* Ga_As defect near the interface between Al2O3 and As-terminated GaAs(001), 6.5 Å into the GaAs from interface 2, the lower As-terminated (001) face of GaAs against Al2O3, at a site bonded to 4 Ga: TASK (remark: one site in one model; one charge is only metastable; not converged with the cell's size; the same calculation in HSE06 missed its lab check) transition level above valence band of GaAs (+1/0) -0.15 eV